[r2SCAN+rVV10] clean GaAs(110), reaction H2S(g) → SH* + H* (dissociative adsorption; SH goes to the Ga atom and H to the As atom) at two bonded surface atoms (bare Ga and bare As), 1.35 nm² cell: new S-Ga bond length in the product = 2.23 Å, new H-As bond length in the product = 1.51 Å